[GGA-PBE] Ta2Nb2MoWP6 in Amm2 (remark: doubtful: it includes the strain energy of another functional's geometry): ΔE_mix vs. Amm2 TaNbMoP₃ and Amm2 TaNbWP₃ = -0.351 meV atom⁻¹